Computed values

## TiHg, (101)-cut slab, thickness of about 14 Å, with substitution of the outermost Hg by Cd
r2SCAN results
remark: doubtful
WF: 4.43 eV

## Zr₃Ta₂AlC₂ [P3m1], (112̄0) surface plane, t_film = 6.3 Å
r2SCAN results
WF: 3.22 eV

## W₃Te₄ [R3̄], (101̄1) surface plane, t_film = 14.1 Å
PBEsol results
WF: 4.79 eV

## Ag₂Zn₃Ga₂ [C2/m], (100) surface plane, t_film = 8.6 Å
LDA results
WF: 4.57 eV

## Y₂CrMoCSi₂ [Cm], (010) surface plane, t_film = 9.3 Å
r2SCAN results
WF: 3.81 eV

## Hf₂Au₈Zn [Immm], (001) surface plane, t_film = 6.3 Å
PBEsol results
remark: doubtful
WF: 4.52 eV

## Hf₂RhZn [P4/mmm], (110) surface plane, t_film = 4.6 Å
HSE06 results
WF: 4.30 eV

## CrAl, (110)-cut slab, thickness of about 11 Å, with substitution of the outermost Al by In
LDA results
remark: doubtful
WF: 4.36 eV

## AgCu₆ [Immm], (010) surface plane, t_film = 7.0 Å
r2SCAN results
WF: 4.33 eV

## LaRhNiP₂ [P4/nmm], (100) surface plane, t_film = 10.2 Å
PBEsol results
WF: 3.98 eV

## HfTaNb₂S₈ [C2/m], free-standing 2D crystal, thickness of 2 layers
rVV10 results
WF: 5.66 eV

## CrIr₂Rh [I4/mmm], (100) surface plane, t_film = 3.8 Å
r2SCAN results
remark: doubtful: the result may owe much to the strain of another method's geometry
WF: 4.98 eV

## V5Ni [Cmmm], (010) surface, 6.0 Å film
HSE06 results
WF: 4.82 eV

## Sc₄PtAu₂Zn [R3̄m], (112̄0) surface plane, t_film = 7.0 Å
HSE06 results
WF: 3.65 eV

## Ba₅AgZn₄ [P4/mmm], (110) surface plane, t_film = 8.5 Å
HISS results
WF: 2.49 eV

## ordered Ba₀.₅Sr₁.₅Cu [C2/m], (110) surface plane, t_film = 4.2 Å
vdW-DF2 results
WF: 2.86 eV

## ZrAuIn [P6₃/mmc], (112̄0) surface plane, t_film = 7.2 Å
r2SCAN+SOC results
WF: 4.29 eV

## Hf2Ni2Sn [P42/mnm], (100) surface, 14.0 Å film
r2SCAN results
WF: 3.83 eV

## Nb2AsP [Imm2], (010) surface, 15.3 Å film
r2SCAN results
WF: 4.69 eV

## ZrSnSe4 [P2/m], sheet, 2 layers
vdW-DF-cx results
WF: 6.07 eV

## SrPt₂ZnGe, (100)-cut slab, slab thickness of about 9 Å, surface indexed in the ordered cell
PBEsol results
WF: 3.83 eV

## TaAlN₂ [P3m1], (112̄0) surface plane, t_film = 7.8 Å
HSE06 results
WF: 3.32 eV

## Ti₄PdS₈ [I4̄m2], (001) surface plane, t_film = 9.9 Å
PBEsol results
WF: 5.43 eV

## Ta₈Rh [I4/mmm], (110) surface plane, t_film = 13.6 Å
LDA results
WF: 4.60 eV